Calculated properties

- amorphous InGaZnO4 (cooled at 3 K/ps), Zn atom (with a share of the trapped electrons; neighbours O at 1.97, 1.99 and 2.17 Å; nearest metal Ga at 2.66 Å; 1.49 Å from the defect) at an O vacancy (charge 0; the missing O was bonded to 1 Ga and 2 Zn; nearest metals Zn at 1.5 Å, Ga at 1.7 Å, Zn at 1.9 Å, Zn at 3.2 Å and Zn at 3.5 Å): HSE06 ΔSCF on r2SCAN geometries (remark: not checked against measurements; a learned potential made the glass) Zn 2p BE shift vs. mean Zn BE of the defect-free film 0.10 eV